Calculated properties

tetragonal LaLuCu2O2Se2 (P4mm) by PBEsol+U (remark: doubtful) → mean high-frequency relative permittivity 8.228, static refractive index n(0) averaged over directions 2.869
monoclinic Mg2CdZnSe4 (Cm) by DFT (PBEsol) → mean high-frequency relative permittivity 5.938, static refractive index n(0) averaged over directions 2.437
rhombohedral RbClF6 (R-3m) by DFT (PBEsol) → mean high-frequency relative permittivity 2.391, static refractive index n(0) averaged over directions 1.546, refractive index difference n_e − n_o 0.035, lowest q = 0 optical phonon frequency ν_opt (minus sign if imaginary) -35.02 1/cm
trigonal Na6O2S (P-31m) by DFT (r2SCAN) → mean high-frequency relative permittivity 3.183, static refractive index n(0) averaged over directions 1.784
hexagonal FrLuO2 (P63/mmc) by SG4 → mean high-frequency relative permittivity 4.629, static refractive index n(0) averaged over directions 2.152, refractive index difference n_e − n_o -0.065
tetragonal Al2S2Te (I41md) by DFT (r2SCAN) → mean high-frequency relative permittivity 5.061, static refractive index n(0) averaged over directions 2.250, refractive index difference n_e − n_o -0.056
monoclinic BaPbC4N4S4 (C2) by DFT (r2SCAN) → mean high-frequency relative permittivity 3.955, static refractive index n(0) averaged over directions 1.989
Si2SeO3 (C2) by DFT (PBEsol) → mean high-frequency relative permittivity 3.119, static refractive index n(0) averaged over directions 1.766
monoclinic CdPb5Se6 (C2/m) by DFT (PBEsol) (remark: doubtful) → mean high-frequency relative permittivity 20.37, static refractive index n(0) averaged over directions 4.513
rhombohedral ScZn3AlO6 (R3m) by GAM → mean high-frequency relative permittivity 3.861, static refractive index n(0) averaged over directions 1.965, refractive index difference n_e − n_o -0.046
Cs4AuBr3 (Cmmm) by DFT (r2SCAN) → mean high-frequency relative permittivity 2.689, static refractive index n(0) averaged over directions 1.640
monoclinic Li2YScSe4 (P2/m) by DFT (PBEsol) (remark: doubtful) → mean high-frequency relative permittivity 7.808, static refractive index n(0) averaged over directions 2.794